Calculated properties

According to HSE06, the (110) surface of Ga2MgCa (Fm-3m) (film 9.8 angstroms in thickness) has a theoretical band gap of 0.00 eV.

At the mTASK level, the (110) surface of cadmium germanium nitride (I-42d) (film 8.6 angstroms in thickness) shows a theoretical band gap of 1.83 eV.